Q: What does r2SCAN on r2SCAN+rVV10 geometries give for an F atom (in a molecule with no bond to the surface; bonded to S; F-S 1.57 Å) of intact adsorbed SF4 on Al2O3 (amorphous, 7.2 surface OH per nm²) (coverage 0.90 per nm²) (remark: one small patch, and a learned potential made the glass; the surface is metastable, as it has a lower form; partly dissociated, with a bond stretched by over 18%; at best metastable, as a reacted form is lower; less sure, as electrons probably drifted into a level that the hole pulls down)?
A: The Bader charge on F in the core-hole state, including the charge of the hole is 0.04 e and the change in adsorbate Bader electron population from the ground state to the core-hole state (overestimates electron transfer) is 0.24.

Task: estimate the r2SCAN on r2SCAN+rVV10 geometries result for an F atom (in CF2O; bonded to C; one of 2 alike) of reacted COF2 (turned into CHF2O2 (with OH from the slab, on Si)) on SiO2(101) (α-cristobalite, single SiOH: 4.9 nm⁻²) (coverage 0.61 per nm²) (remark: other products may be lower).
Answer: Bader charge on F in the ground state -0.67 e, Bader charge on F in the core-hole state, including the charge of the hole 0.07 e and change in adsorbate Bader electron population from the ground state to the core-hole state (overestimates electron transfer) 0.21